Formula  Space group  Case  Functional  Remark  Result
fluorite calcium fluoride  -  point defect P_F  hybrid DFT (HSE06)  the carriers may be the host's own; a charge may not be stable  highest stable charge 6 e
indium nitride  -  point defect Mo_In  DD-RSH-CAM  a further charge may be stable; this method missed its lab check  highest stable charge 3 e; lowest stable charge 0.00 e
zinc oxide  -  point defect Fe_i  r²SCAN with HSE06 band edges  a lower state may be missing; a further charge may be stable  highest stable charge 3 e; lowest stable charge 0.00 e
ordered Ge0.25Si0.75  #115  point defect Sr_Ge, atomically ordered alloy  r²SCAN with HSE06 band edges  a further charge may be stable; this method missed its lab check  highest stable charge 0.00 e
anatase titanium dioxide  #141  point defect K_i  hybrid DFT (HSE06)  a lower state may be missing; this method missed its lab check  highest stable charge 1 e; lowest stable charge 0.00 e
ferroelectric lithium tantalate  -  point defect Hf_Ta  r²SCAN with HSE06 band edges  the carriers may be the host's own; a charge may not be stable; this method missed its lab check  highest stable charge 3 e
α-quartz silica  #154  point defect Na_Si  r²SCAN with HSE06 band edges  -  highest stable charge 3 e; lowest stable charge -3 e
monoclinic hafnium oxide  -  point defect Ag_Hf  hybrid DFT (HSE06)  -  highest stable charge 1 e; lowest stable charge -3 e
arsenic triselenide  #12  point defect Ta_i  hybrid DFT (HSE06)  a lower state may be missing; the guest may have taken a host atom's site; a further charge may be stable; this method missed its lab check  highest stable charge 3 e
rhombohedral barium titanate  #160  point defect In_Ba  r²SCAN with HSE06 band edges  this method missed its lab check  highest stable charge 1 e; lowest stable charge -1 e
t-zirconia  -  point defect Ni_Zr  r²SCAN with HSE06 band edges  a further charge may be stable; this method missed its lab check  highest stable charge 6 e; lowest stable charge -4 e
2H-MoSe2  P63/mmc  As on Se's site  r²SCAN+rVV10 with HSE06 band edges  this method missed its lab check  highest stable charge 0.00 e; lowest stable charge -1 e